Q: What does PBEsol on HSE06 geometries give for Fe substituting for In in bixbyite In<sub>2</sub>O<sub>3</sub> (Ia-3, #206) (charge +1, spin 2, on the In site with 6 O at a mean 2.19 Å, about C2 symmetry, nucleus: In with 6 O at 2.12 to 2.29 Å, 3.33 Å from the atom with the most spin, mean of 2 alike) (remark: the isotropic part lacks core polarization)?
A: The A<sub>iso</sub>(¹¹⁵In) is 13.4 MHz and the axial component of the ¹¹⁵In hyperfine tensor, (A∥ − a<sub>iso</sub>)/2 is 1.45 MHz.

Q: What does HSE06 hybrid DFT give for Cr substituting for Ga in monoclinic Ga1 In1 O4 Zn1 (P2/m, #10) (Ga and Zn ordered in rows, charge 0, spin 3/2, about Cs symmetry, nucleus: In with 6 O at 2.16 to 2.25 Å, 3.67 Å from the atom with the most spin) (remark: the isotropic part lacks core polarization)?
A: The A<sub>iso</sub>(¹¹⁵In) is 11.2 MHz and the axial component of the ¹¹⁵In hyperfine tensor, (A∥ − a<sub>iso</sub>)/2 is 0.78 MHz.